Computed values

| crystal | system | method | remark | result |
|---|---|---|---|---|
| Pbcn Hf0.5Zr0.5O2 (001) slab in vacuum (5 cation layers) | indices defined for lattice constants 5.0, 5.7, 5.2 Å, hafnium and zirconium occupying alternate planes, nothing adsorbed | r²SCAN+rVV10 | not checked against measurements | average net cation charge from Bader analysis in cation layer 1 from the surface, mean of both surfaces 2.60 e; average net cation charge from Bader analysis in cation layer 2 from the surface, mean of both surfaces 2.67 e; average net cation charge from Bader analysis in cation layer 3 from the surface, mean of both surfaces 2.68 e |
| m-ZrO2 (111) slab in vacuum (P21/c, 2 cation layers) | without adsorbed species | r²SCAN+rVV10 | not checked against measurements | average net cation charge from Bader analysis in cation layer 1 from the surface, mean of both surfaces 2.63 e |
| Pbcn HfO2 (100) slab in vacuum (6 cation layers) | 1 O replaced with 1 NH per face per 30 Å² surface unit cell, indices based on a 4.9 × 5.7 × 5.2 Å unit cell | r²SCAN+rVV10 | not checked against measurements | average net cation charge from Bader analysis in cation layer 1 from the surface, mean of both surfaces 2.54 e; average net cation charge from Bader analysis in cation layer 2 from the surface, mean of both surfaces 2.61 e; average net cation charge from Bader analysis in cation layer 3 from the surface, mean of both surfaces 2.66 e |